DFT results

Within r2SCANh, molybdenum at the chromium position (MoCr) in Rb3CrO8 (I-42m, No. 121) (sublattice concentration 1/4) is found to have a computed largest energy gap near the Fermi level of 2.622 eV, a computed HOMO-LUMO gap of 2.622 eV, a net spin magnetization integrated over the cell of 4 μB and a largest atomic spin magnetic moment of 1.210 μB.

Within LDA, La4NiPdN4 (Cmmm, No. 65) (remark: doubtful: it includes the strain energy of another functional's geometry) is found to have an E_form of -1.4 eV atom⁻¹.

Within r²SCAN, a (100)-oriented BaAgBi surface (P4/nmm, No. 129) (5.0 Å thin film) is found to have a surface formation energy of 0.6 J/m^2.

Within r²SCAN, the (101) surface of VMo2B2 (P4/mbm) (9.6 Å film) is found to have an electron work function of 3.9 eV.